When Sc2CrAuC in P4/mmm, tetragonal (pressure: 4 GPa) is calculated with HSE06, the lowest Γ-point phonon frequency excluding acoustic modes (imaginary reported as negative) is 85.49 cm-1. Measurements on unstrained HfO2 (phase not stated) find an electronic permittivity of 4 (from refractive index squared) and a refractive index of 1.95 (infrared). When t-HfO2 (ε_biax = +2.4% in the (100) plane) is calculated with PBEsol, the lowest Γ-point phonon frequency excluding acoustic modes (imaginary reported as negative) is -95.37 cm-1, the mean electronic dielectric constant ε∞ is 5.124 and the zero-frequency electronic refractive index (directional average) is 2.264. When Sn2SiC in P3m1 (-1% uniaxial strain along [0001]) is calculated with LDA, the lowest Γ-point phonon frequency excluding acoustic modes (imaginary reported as negative) is 59.43 cm-1. When In4As2PSb in I-4, tetragonal is calculated with r2SCAN, the lowest Γ-point phonon frequency excluding acoustic modes (imaginary reported as negative) is 52.21 cm-1. We ran rVV10 on rhombohedral graphite (C) (uniaxial strain ∥ [11-20]: -2%) and found that its lowest Γ-point phonon frequency excluding acoustic modes (imaginary reported as negative) is 858.7 cm-1. When Ta2Li in P21/m, monoclinic (pressure: 15 GPa) is calculated with PBEsol, the lowest Γ-point phonon frequency excluding acoustic modes (imaginary reported as negative) is 70.44 cm-1. When Hg4Zn2S3Se3 in P3m1, trigonal (ε_biax = -0.75% in the (0001) plane) is calculated with r2SCAN, the lowest Γ-point phonon frequency excluding acoustic modes (imaginary reported as negative) is 14.85 cm-1. When ZrSe3 in P21/m, monoclinic (uniaxial strain ∥ [010]: -2%) is calculated with GFN1-xTB (tight binding), the lowest Γ-point phonon frequency excluding acoustic modes (imaginary reported as negative) is 48.65 cm-1.